Co3Zn (R-3m) by HSE06 -> net magnetization 1.38 Bohr magnetons per atom
(101) Ti4SiBi2 surface (I4/mcm), film thickness 4.4 Å by PBEsol -> electronic density of states near the Fermi level (within about 0.2 eV) 1.472 states/eV per atom